First-principles data

Within r²SCAN, a Ga atom (bonded to 4 O; 3.43 Å from the defect) at interstitial H (charge -1; as H on metal; nearest metals In at 1.8 Å, In at 2.6 Å, In at 3.2 Å, In at 3.4 Å and Ga at 3.4 Å) in In-Ga-Zn oxide (amorphous, 1:2:1 metal atomic ratio) (remark: such values missed their lab check; a learned potential made the glass; usually not the lowest form at this charge) is found to have a quadrupole interaction constant C_Q of the ⁷¹Ga nucleus of -13.7 MHz and a quadrupolar asymmetry of 0.82.